Crystal; Space group; Case; observed; Functional; Remark; Surface energy [J/m²]
InGaAl2N4(11-20) slab; No. 156; 6.5 Å thick layer; -; DFT (PBEsol); -; 1.72
bcc In(001) slab; -; 7.6 Å thick layer; In (I4/mmm): mean surface energy 0.63 J/m² (generally measured just below the melting point); DFT (PBE); -; 0.34
LuYNi2In(010) slab; No. 38; 3.8 Å thick layer; -; MACE-MPA-0 (machine-learned potential); -; 1.15
Cd3Zn2Se4Te(010) slab; No. 8; 4.3 Å thick layer; -; PET-MAD-S 1.6 (machine-learned potential); -; 0.30
cuprite Cu2O(111) slab; -; 4.9 Å thick layer; -; DFT (PBEsol); -; 0.92
InGaPAs(11-20) slab; No. 156; 4.1 Å thick layer; -; DFT (PBE); -; 0.40
W2CoNi(110) slab; No. 47; 10.9 Å thick layer; -; DFT (PBE); -; 2.61
FeCo6(11-20) slab; No. 166; 4.9 Å thick layer; -; DFT (PBEsol); -; 2.87
wurtzite GaN; P63mc; (10-10) surface, 5.6 Å film; -; PBE+D3; doubtful: it includes the strain energy of another functional's geometry; 1.78
B1 SiC(001) slab; -; 4.1 Å thick layer; SiC (phase not stated): mean surface energy 2.8 J/m² (ceramic); DFT-LDA; -; 1.81
WMo2(010) slab; No. 69; 11.1 Å thick layer; -; DFT (PBE); doubtful: it includes the strain energy of another functional's geometry; 2.95
InGaP2; Pmn21; (110) surface, 10.7 Å film; -; PBE+D3(BJ); doubtful: it includes the strain energy of another functional's geometry; 1.07
Li2Sn5; P4/mbm; (100) surface, 5.1 Å film; -; DFT (PBEsol); -; 0.52
CoCuSi2(100) slab; No. 31; 6.8 Å thick layer; -; DFT (PBEsol); -; 1.99
hcp Ag(10-10) slab; No. 194; 14.9 Å thick layer; Ag (Fm-3m): mean surface energy 1.14 J/m² (crystal-vapour); DFT (PBEsol); -; 1.00
Cr2AsSb; Pmn21; (100) surface, 5.5 Å film; -; DFT (PBEsol); -; 1.42
VWN2; Imm2; (100) surface, 8.5 Å film; -; r2SCAN meta-GGA; doubtful: it includes the strain energy of another functional's geometry; 2.75
VNiSi(110) slab; No. 216; 5.8 Å thick layer; -; r2SCAN meta-GGA; doubtful: it includes the strain energy of another functional's geometry; 2.12
LaAgZnAs2(11-20) slab; No. 156; 6.4 Å thick layer; -; DFT (PBEsol); -; 0.83
PtBi2; I4/mmm; (100) surface, 6.8 Å film; -; DFT (PBE); -; 0.54
MnNbAs2(11-20) slab; No. 164; 6.8 Å thick layer; -; DFT (PBEsol); -; 1.54
CuSbS2; Pmn21; (100) surface, 3.9 Å film; -; PET-MAD-S 1.6 (machine-learned potential); -; 0.29
Rb2S3(100) slab; No. 36; 14.7 Å thick layer; -; PBE+D3(BJ); doubtful: it includes the strain energy of another functional's geometry; 0.35
NiZnAl4(100) slab; No. 97; 9.1 Å thick layer; -; MACE-MPA-0 (machine-learned potential); -; 0.99